formula & system & functional & remark & result \\
\hline
the gas-phase abstraction In(CH3)3 + F → In(CH2)(CH3)2 + HF & - & ωB97X-D3(BJ) & - & molar activation entropy from infinitely separated reactants along the doublet reaction path at 1 bar and 298 K -128.5 J/(mol K); ZPE(TS) − ΣZPE(isolated reactants) for the doublet path -8.9 kJ/mol \\
AlN(10-10) with one NH2 adsorbed at each top-layer Al site and one H at each top-layer N site & Zr atom (bonded to 4 Cl, and to 2 N of the surface) of intact adsorbed ZrCl4, coverage 1.08 per nm² & r²SCAN ΔSCF on r²SCAN+rVV10 geometries & not checked against measurements; less sure for a transition metal in a compound & Zr 3d5/2 XPS peak shift in binding energy, referenced to Zr with 4 bonded Cl neighbours in ZrCl4 vapour -3.15 eV; Zr 3d5/2 CLS in the initial-state approximation, relative to Zr bonded to 4 Cl in an isolated ZrCl4 molecule -1.98 eV; screening term in ΔE_B(Zr 3d5/2) relative to Zr bound to 4 Cl in ZrCl4(g) -1.17 eV \\
zinc monoxide (ZnO) & copper–lithium complex (Cu_Zn–Li_Zn), charge 0, spin 1, about Cs symmetry, nucleus: O with 1 Cu at 1.92 Å and 3 Zn at 1.98 to 2.00 Å, 1.92 Å from the atom with the most spin & DD-PBE0 on HSE06 geometries & - & ¹⁷O Fermi contact term -4.32 MHz; ¹⁷O dipolar hyperfine coupling T (A∥ = a_iso + 2T) 4.05 MHz; e²qQ/h for ¹⁷O 1.07 MHz; integrated spin magnetization in the atom's Voronoi volume 0.092 electrons \\
rock salt GaN with Mg on 4.17% of the cation sites and Ge on 4.17% of the cation sites & stress-free, one quasi-random Ga44Mg2Ge2N48 cell & r²SCAN+rVV10 & not checked against measurements & lattice constant a 4.212 angstrom \\
Si diffusion along the Σ9 (114)[1-10] symmetric tilt grain boundary in bcc W & - & r²SCAN & this method missed its lab check; may depend on the cell's width & activation energy Q for diffusion parallel to [22-1], incl. any defect formation 4.99 eV; activation energy in the easiest direction minus the bulk value -3.15 eV; Q_gb,min − Q_bulk + E_seg -4.86 eV \\
gaseous MoCl(CO) & name: carbonylchloromolybdenum & binary-encounter-Bethe (BEB) theory on G0W0 levels//ωB97X-D3(BJ) & not checked against measurements & total EI cross section (10 eV) 0.351 Å²; total EI cross section (12 eV) 1.26 Å²; total EI cross section (15 eV) 3.15 Å²; total EI cross section (20 eV) 5.86 Å²; total EI cross section (30 eV) 9.45 Å²; total EI cross section (50 eV) 12.1 Å² \\
Si diffusion along the (11-24)[1-100] symmetric tilt grain boundary in hcp Ru & - & GGA-PBEsol & the same calculation in r2SCAN missed its lab check & ΔE for moving the solute from its most stable bulk Ru site to the segregation site (negative = downhill) -1.16 eV \\
w-Al0.67Sc0.33N(0001) capacitor (Mo(110) electrodes, shorted, V = 0) & 8 cation planes thick, ordered alloy with zigzag chains of the rarer cation, bcc Mo strained to fit the film, abrupt single-domain model, with Ta in place of the metal of the electrode's first plane at its top interface, polarized toward the top interface, at the interface that the polarization points toward & r²SCAN+rVV10 & not checked against measurements & surface density of contacts between the film's Sc and the electrode's Ta 18.1 per nm²; minimum d(Sc–Ta) across the interface (film Sc, electrode Ta) 2.94 angstrom; mean contact distance between the film's scandium and the electrode's tantalum atoms 3.61 angstrom \\